Computed values

Crystal  Case  Theory  Remark  Result
gaseous ZnMe(OSiH3)⁺  doublet, cation of: methyl(siloxo)zinc  ωB97X-D3(BJ)  -  Zn-C internuclear distance 1.911 angstrom; Zn-O internuclear distance 1.898 angstrom; C-Zn-O bond angle 180 °
gaseous ZnEt2(NHMe2)  name: (dimethylamine)diethylzinc  ωB97X-D3(BJ)  -  center-to-ligand Zn-C separation 1.983 angstrom; Zn-N internuclear distance 2.281 angstrom; C–Zn–C interatomic angle 157 °; narrowest C–Zn–N angle 101 °; ∠(C–Zn–N)_max 102 °
gaseous ZnEt(NCO)  name: ethyl(isocyanato)zinc  ωB97X-D3(BJ)  -  center-to-ligand Zn-C separation 1.931 angstrom; Zn-N internuclear distance 1.810 angstrom; C-Zn-N bond angle 180 °
gaseous ZnEt(OEt)⁻  doublet, anion of: ethoxo(ethyl)zinc  ωB97X-D3(BJ)  the ion is at best metastable  center-to-ligand Zn-C separation 2.036 angstrom; Zn-O internuclear distance 1.906 angstrom; C-Zn-O bond angle 121 °
gaseous ZnEt(SiMe3)⁻  doublet, anion of: ethyl(trimethylsilyl)zinc  ωB97X-D3(BJ)  the ion is at best metastable  center-to-ligand Zn-C separation 2.034 angstrom; Zn-Si internuclear distance 2.426 angstrom; C-Zn-Si bond angle 129 °
gaseous ZnMe2(NH2Me)  -  PBE0-D3(BJ)  -  d_Zn-C (central atom-ligand bond) 1.953 angstrom; d_Zn-N (central atom-ligand bond) 2.346 angstrom; partial charge on the central Zn from IAO population analysis 1.23 e; QTAIM charge on the central Zn 0.86 e
gaseous ZnEt(NEt2)⁻  doublet, anion of: (diethylamido)(ethyl)zinc  ωB97X-D3(BJ)  the ion is at best metastable  center-to-ligand Zn-C separation 2.044 angstrom; Zn-N internuclear distance 1.950 angstrom; C-Zn-N bond angle 118 °
product complex for the gas-phase ligand-exchange reaction Co(CH2CHCH2)(CO)3 + Zn(C2H5)2 → Co(C2H5)(CO)3 + Zn(CH2CHCH2)(C2H5)  singlet state  ωB97X-V  -  r(Zn–C) for the bond made in the reaction 1.96 angstrom; Mayer bond order of the new Zn–C bond made by the reaction 0.95
gaseous [ZnMe(OMe)]2  -  PBE0-D3(BJ)  -  d_Zn-C (central atom-ligand bond) 1.931 angstrom; d_Zn-O (central atom-ligand bond) 1.943 angstrom; partial charge on the central Zn from IAO population analysis 1.33 e; QTAIM charge on the central Zn 1.06 e; M–M distance, where M is the central atom 2.975 angstrom
gaseous ZnMeBr⁺  doublet, cation of: bromo(methyl)zinc  ωB97X-D3(BJ)  -  Zn-C internuclear distance 2.185 angstrom; Zn-Br internuclear distance 2.190 angstrom; Br-Zn-C bond angle 179 °